When NaAgZn4Sc2O8 (space group R-3m, no. 166) is calculated with DFT-PBEsol, the volume is 12.2 Å³/atom. When CaAu5 (space group F-43m, no. 216) is calculated with DFT (r2SCAN), the phonon-limited resistivity at 300 K along the best direction in r2SCAN is 31.14 μΩ cm, the ratio of the highest to the lowest resistivity by direction in r2SCAN is 1.00, the phonon-limited resistivity at 77 K by Ziman's formula in r2SCAN is 7.45 μΩ cm, the rise of the phonon-limited resistivity with temperature at 300 K in r2SCAN is 0.337 % per K, the Drude lifetime of the electrons at 300 K in r2SCAN is 7.7 fs and the plasma energy in r2SCAN is 4.53 eV. When zircon-type NbBO4 is calculated with hybrid DFT (HSE06), the calculated band gap is 4.28 eV. When Sr3Nb4O8Te (space group C2/m, no. 12) is calculated with DFT-PBEsol, the bulk modulus is 119 GPa. When strontium bromide (SrBr2) (space group Pbca, no. 61) is calculated with DFT (r2SCAN), the magnetic moment is 0.00 μB/atom. When ordered Hf0.25Zr0.75N (space group P-3m1, no. 164) is calculated with DFT (r2SCAN), the volume is 12.0 Å³/atom. When Cs3BaZrSbTe3 (space group P2_1/c, no. 14) (temperature: 300) is calculated with Boltzmann equation in r2SCAN, the mean lattice thermal conductivity at 300 K by the Boltzmann equation in r2SCAN is 0.19 W/(m K), the lattice thermal conductivity in its worst direction at 300 K by the Boltzmann equation in r2SCAN is 0.17 W/(m K), the ratio of the best direction's lattice thermal conductivity to the worst's at 300 K by the Boltzmann equation in r2SCAN is 1.21, the mean width of the phonons, as a share of their frequency, in r2SCAN at 300 K is 6.4 % and the share of the lattice thermal conductivity that is tunnelling between modes in r2SCAN at 300 K is 62 %. We ran r2SCAN+rVV10 on KCuTe (space group P63/mmc) and found that its density is 4.56 g/cm³, its energy above competing phases is 2 meV/atom and its cohesive energy is 3.21 eV/atom. We ran optB86b-vdW on Sc3Ir (space group Cmcm) and found that its formation energy is -0.60 eV/atom. We ran r2SCAN+rVV10 on MgCd5As4 (space group Ibca) and found that its formation energy is -0.26 eV/atom. When Bi4PtTe3 (space group R3m, no. 160) is calculated with HSE06, intrinsic part, bands filled at 300 K, the spin Hall conductivity in HSE06 is 232 ħ/e S/cm and the spin Hall conductivity in HSE06 with the spin along its own flow is 25 ħ/e S/cm. We ran HSE06, on the structure from r2SCAN+U on chromium vanadate (CrVO4) (space group C2/m, no. 12) and found that its electronic permittivity is 5.60. When SnTaS2 (space group P63/mmc) is calculated with r2SCAN+rVV10, with independent particles, the film's extinction coefficient k at 193 nm is 2.19, the film's refractive index n at 193 nm is 1.90 and the thickness for an optical density of 3 at 193 nm is 48 nm. When Ag2CuAsSe2S2 (space group Pmn2_1, no. 31) is calculated with hybrid DFT (HSE06), the calculated least direct gap is 0.89 eV. We ran DFT (r2SCAN) on the (111) surface plane of Cs2KFeF6 double perovskite and found that its ionization potential is 4.52 eV. We ran r2SCAN, from the Fermi surface on CdI2-type rhodium ditelluride and found that its mean plasma frequency is 5.37 eV.